Boltzmann transport at a constant relaxation time (r²SCAN's bands fitted to HSE06's, with spin-orbit coupling) gives TlIn5S7 [P21/m] (temperature: 900, bands: hse06, doping: 19) a CRTA Seebeck coefficient α at 900 K for 10¹⁹ cm⁻³ electron doping of -418 μV K⁻¹, a m*_cond (10¹⁹ electrons/cm³, 900 K) of 0.53 mₑ, a complexity factor at 900 K under 10¹⁹ cm⁻³ electron doping of 2.0, a power factor S²σ at optimal electron doping at 900 K for a relaxation time of 10 fs of 32.4 μW/(cm K²), a doping-optimised n-type power factor along the most favourable axis at 900 K for a 10 fs scattering time of 56.2 μW/(cm K²) and a best-to-worst-axis S²σ ratio at 900 K, at the electron concentration that maximises the best-axis S²σ of 9.6. r²SCAN predicts that BaYCuS3 [Cmcm] has an a-axis lattice thermal conductivity at 300 K (r2SCAN, phonon BTE) of 3.49 W m-1 K-1, a κ_L along b at 300 K (r2SCAN, phonon BTE) of 1.71 W m-1 K-1, a lattice thermal conductivity along the c axis at 300 K (BTE, r2SCAN) of 2.23 W m-1 K-1, a phonon MFP at 50% of cumulative κ_L at 300 K from the Boltzmann transport equation with r2SCAN of 15.2 nm, an average LTC at 300 K excluding isotope scattering, from r2SCAN Boltzmann transport calculations of 2.49 W m-1 K-1 and a four-phonon contribution to the total scattering rate of heat-carrying phonons at 300 K (BTE, r2SCAN) of 14.5 %. r²SCAN predicts that KN5 (potassium pentazolate) [Cmcm] has a net magnetization of 0.0 μB/atom. r²SCAN gives LaAgO2 [R-3m] an a-axis lattice thermal conductivity at 300 K (r2SCAN, phonon BTE) of 7.70 W m-1 K-1, a κ_L along b at 300 K (r2SCAN, phonon BTE) of 7.70 W m-1 K-1, a lattice thermal conductivity along the c axis at 300 K (BTE, r2SCAN) of 9.24 W m-1 K-1, a phonon MFP at 50% of cumulative κ_L at 300 K from the Boltzmann transport equation with r2SCAN of 33.2 nm, an average LTC at 300 K excluding isotope scattering, from r2SCAN Boltzmann transport calculations of 8.25 W m-1 K-1 and a four-phonon contribution to the total scattering rate of heat-carrying phonons at 300 K (BTE, r2SCAN) of 14.8 %. r²SCAN predicts that ScGa [Pm-3m] has a bulk modulus B_0 of 83 GPa. r²SCAN predicts that Hf4CN3 [R-3m] has a modulus of rigidity (G) of 180 GPa and a tensile modulus of 443 GPa. r²SCAN+DMFT at 600 K with a fixed double counting predicts that Fe3GaGe2 [P6/mmm] has a change in resistivity ρ on lowering the assumed scattering rate from Γ to Γ/10 of 13 % and a paramagnetic-state electron thermal conductivity at 600 K from dynamical mean-field theory of 12.3 W m-1 K-1. PBE0 predicts that Cu5O2(AsO4)2 [P-1] has an E_g (PBE0) of 3.90 eV. r²SCAN gives TmMn2O6 [P-31m] a photon-energy span of the optically clear window above the lowest-lying plasmon mode of 0.00 eV, a width of the hyperbolic energy window of 0.00 eV, a chroma C* of 9, a L* of 50, a CIELAB red–green component of 0.00 and a CIELAB yellow-blue coordinate b* of -9. r²SCAN+rVV10 gives BiTiNbO6 [P1] a modulus of rigidity (G) of 61 GPa and a tensile modulus of 157 GPa. HSE06+D3 gives α-BeCl2 [Ibam] an ω_max(Γ) in HSE06 without LO-TO splitting of 710 cm^-1, a HSE06 intensity of the strongest IR band as a share of the total IR intensity of 59 %, an IR intensity of the strongest mode (HSE06) of 618 km/mol per formula unit, a ΣI_IR/V (all modes, HSE06) of 16.27 km/mol per Å³ and a frequency ω of the mode with the highest IR intensity at the HSE06 level of 508 cm^-1. HSE06 predicts that Li4Ni3Mn5O16 [P2/m] has a formation energy from the elements of -1.7 eV per atom.